Calculated properties

Formula, Method, Longest C-N bond length within the adsorbate [Å]
CH3C(CH2)NCCHN* on Co/Si-terminated CoSi2(110), rev-vdW-DF2, 1.40